First-principles data

* CaIn2Sb (P4/mmm): r2SCAN+rVV10 real part ε1 of the complex permittivity for 633 nm light -19, imaginary part of the dielectric constant at a wavelength of 633 nm 20
* Y2PdPt (Pmc21): r2SCAN real part ε1 of the complex permittivity for 633 nm light -1.0, imaginary part of the dielectric constant at a wavelength of 633 nm 14
* Sr2PdAgAl4 (Amm2): r2SCAN real part ε1 of the complex permittivity for 633 nm light -2.5, imaginary part of the dielectric constant at a wavelength of 633 nm 10
* V2Ni5Ir2 (P-1): r2SCAN real part ε1 of the complex permittivity for 633 nm light -0.96, imaginary part of the dielectric constant at a wavelength of 633 nm 42
* Cs2Sc2Sb2S (I4/mmm): r2SCAN+rVV10 real part ε1 of the complex permittivity for 633 nm light 9.2, imaginary part of the dielectric constant at a wavelength of 633 nm 5.5
* BaSbF (P21/m): r2SCAN+rVV10 real part ε1 of the complex permittivity for 633 nm light -5.5, imaginary part of the dielectric constant at a wavelength of 633 nm 12
* MgTiNb (P4/nmm): r2SCAN real part ε1 of the complex permittivity for 633 nm light -14, imaginary part of the dielectric constant at a wavelength of 633 nm 22
* ScMg3Zr2 (C2/m): r2SCAN real part ε1 of the complex permittivity for 633 nm light -7.6, imaginary part of the dielectric constant at a wavelength of 633 nm 22
* Ti2Co2RhIrSi2 (P-4m2): r2SCAN real part ε1 of the complex permittivity for 633 nm light 20, imaginary part of the dielectric constant at a wavelength of 633 nm 15
* Y4AuSe2S (P2/m): r2SCAN real part ε1 of the complex permittivity for 633 nm light 0.79, imaginary part of the dielectric constant at a wavelength of 633 nm 8.1
* ordered La3AsSe1.5S0.5 (C2/m): r2SCAN+rVV10 real part ε1 of the complex permittivity for 633 nm light 2.7, imaginary part of the dielectric constant at a wavelength of 633 nm 1.5
* Mg3Rh3Zn2B (P-62m): r2SCAN real part ε1 of the complex permittivity for 633 nm light 3.2, imaginary part of the dielectric constant at a wavelength of 633 nm 20
* LaMn2P2 (I4/mmm): r2SCAN real part ε1 of the complex permittivity for 633 nm light 9.1, imaginary part of the dielectric constant at a wavelength of 633 nm 14
* NbPt9Zn2 (P4/mmm): r2SCAN real part ε1 of the complex permittivity for 633 nm light 5.2, imaginary part of the dielectric constant at a wavelength of 633 nm 45
* Sc2Rh12P7 (P-6): r2SCAN real part ε1 of the complex permittivity for 633 nm light 7.2, imaginary part of the dielectric constant at a wavelength of 633 nm 21
* SrRhAs (I41md): r2SCAN real part ε1 of the complex permittivity for 633 nm light -4.7, imaginary part of the dielectric constant at a wavelength of 633 nm 12
* Nb6NiSn2 (P-62m): r2SCAN real part ε1 of the complex permittivity for 633 nm light 5.1, imaginary part of the dielectric constant at a wavelength of 633 nm 26
* Pd6In2Te (P-62m): r2SCAN real part ε1 of the complex permittivity for 633 nm light -9.2, imaginary part of the dielectric constant at a wavelength of 633 nm 23
* LaYAu2Ge2 (P3m1): r2SCAN real part ε1 of the complex permittivity for 633 nm light -4.0, imaginary part of the dielectric constant at a wavelength of 633 nm 30
* Sr3CrTa2O9 (P-3m1): r2SCAN+U real part ε1 of the complex permittivity for 633 nm light 2.6, imaginary part of the dielectric constant at a wavelength of 633 nm 0.19
* Zr3Nb2Ga3 (P63/mcm): r2SCAN real part ε1 of the complex permittivity for 633 nm light 2.8, imaginary part of the dielectric constant at a wavelength of 633 nm 26
* Mg2GaSi (P21/m): r2SCAN real part ε1 of the complex permittivity for 633 nm light 21, imaginary part of the dielectric constant at a wavelength of 633 nm 14
* AgHf2S4 (Fd-3m): r2SCAN real part ε1 of the complex permittivity for 633 nm light 6.6, imaginary part of the dielectric constant at a wavelength of 633 nm 0.58
* ordered Zr2Se2.5S0.5 (C2/m): r2SCAN real part ε1 of the complex permittivity for 633 nm light 2.5, imaginary part of the dielectric constant at a wavelength of 633 nm 19
* Hf2Ir3In2 (R-3m): r2SCAN real part ε1 of the complex permittivity for 633 nm light 6.0, imaginary part of the dielectric constant at a wavelength of 633 nm 16
* ScPd3Pt (C2/m): r2SCAN real part ε1 of the complex permittivity for 633 nm light -0.15, imaginary part of the dielectric constant at a wavelength of 633 nm 22
* Cr2CoB2 (Cmmm): r2SCAN real part ε1 of the complex permittivity for 633 nm light 6.7, imaginary part of the dielectric constant at a wavelength of 633 nm 24
* Ba5Zn4Ga (P4/mmm): r2SCAN real part ε1 of the complex permittivity for 633 nm light -5.4, imaginary part of the dielectric constant at a wavelength of 633 nm 14
* TiMo15 (Cmmm): r2SCAN real part ε1 of the complex permittivity for 633 nm light -0.72, imaginary part of the dielectric constant at a wavelength of 633 nm 32
* YTi2Ir3 (P4/mmm): r2SCAN real part ε1 of the complex permittivity for 633 nm light 6.7, imaginary part of the dielectric constant at a wavelength of 633 nm 32
* ordered SrMg0.5Zn0.5Cu3 (C2/m): r2SCAN real part ε1 of the complex permittivity for 633 nm light -13, imaginary part of the dielectric constant at a wavelength of 633 nm 12
* IrCuB (Fdd2): r2SCAN real part ε1 of the complex permittivity for 633 nm light 5.0, imaginary part of the dielectric constant at a wavelength of 633 nm 19